Simulation summary

r²SCAN gives C15 ZrMo2 (space group Fd-3m) a polycrystalline shear modulus G of 60.5 GPa, an aggregate Young's modulus of 164 GPa, a Poisson's ratio of a randomly oriented polycrystal of 0.360, an elastic stiffness coefficient c$_{11}$ of 266 GPa, an elastic stiffness coefficient c$_{12}$ of 161 GPa and an elastic stiffness coefficient c$_{13}$ of 161 GPa. In experiments on ZrMo2 (Fd-3m), the shear modulus is 66.1 GPa (C15 Laves, polycrystal, sample with 5% Mo, corrected for porosity, ultrasonic pulse-echo). PBE predicts that Mn$_{3}$O$_{4}$ (trimanganese tetraoxide) (space group I4$_{1}$/amd) has a computed min. direct gap of 0.90 eV.